{"formula": "Nb2CS2/single-layer SnO junction", "xc": "r2SCAN+rVV10 with HSE06 band edges", "remark": "this method failed a lab check: a barrier's change between two contacts, against spectra", "electron barrier [eV]": 3.052, "hole barrier [eV]": 0.937}
{"formula": "film of hexagonal Tb (10-11) on rhombohedral SrZrN2 (10-14)", "xc": "r2SCAN+rVV10 with HSE06 band edges", "remark": "this method failed a lab check: a barrier's change between two metals on one substrate; 4f levels left out", "electron barrier [eV]": -0.28, "hole barrier [eV]": 1.43}
{"formula": "interface between CoSi2 and F-terminated diamond (001)", "xc": "r2SCAN with HSE06 band edges", "remark": "this method failed its lab check", "electron barrier [eV]": 2.06, "hole barrier [eV]": 3.24}
{"formula": "film of cubic ZrN (100) on tetragonal SnO (001)", "xc": "r2SCAN+rVV10 with HSE06 band edges", "remark": "this method failed a lab check: a barrier's change between two metals on one substrate", "electron barrier [eV]": -0.34, "hole barrier [eV]": 0.58}
{"formula": "ZrNi on H-terminated diamond(001)", "xc": "r2SCAN with HSE06 band edges", "remark": "this method failed its lab check", "electron barrier [eV]": 4.05, "hole barrier [eV]": 1.25}
{"formula": "interface between Zr3Cu4Si2 and BAs (001)", "xc": "r2SCAN with HSE06 band edges", "remark": "this method failed its lab check", "electron barrier [eV]": 1.04, "hole barrier [eV]": 0.72}
{"formula": "film of cubic ThN (100) on spinel MgSc2S4 (110)", "xc": "r2SCAN+rVV10 with HSE06 band edges", "remark": "this method failed a lab check: a barrier's change between two metals on one substrate", "electron barrier [eV]": 0.03, "hole barrier [eV]": 2.58}
{"formula": "interface between TaC and InAlAs2 (001)", "xc": "r2SCAN with HSE06 band edges", "remark": "this method failed a lab check: a barrier's change between two contacts on one III–V crystal; this method failed a lab check: a barrier's change between two nitrides or other such compounds on Si or Ge", "electron barrier [eV]": 0.61, "hole barrier [eV]": 0.75}
{"formula": "rock salt-structured KBr (001) with a Ta (110) overlayer", "xc": "r2SCAN+rVV10 with HSE06 band edges", "electron barrier [eV]": 1.77}
{"formula": "interface between ScCu and InGaP2 (001)", "xc": "r2SCAN with HSE06 band edges", "remark": "this method failed its lab check", "electron barrier [eV]": 0.50, "hole barrier [eV]": 1.24}
{"formula": "ZrO2 (001) (baddeleyite type) with a Sr (001) overlayer", "xc": "r2SCAN+rVV10 with HSE06 band edges", "electron barrier [eV]": 0.62}
{"formula": "P4/mmm TiAlN2(001) [rock salt (100)] on Pnnm OsP2(101)", "xc": "r2SCAN+rVV10 with HSE06 band edges", "remark": "this method failed a lab check: a barrier's change between two metals on one substrate", "electron barrier [eV]": 0.89, "hole barrier [eV]": 0.49}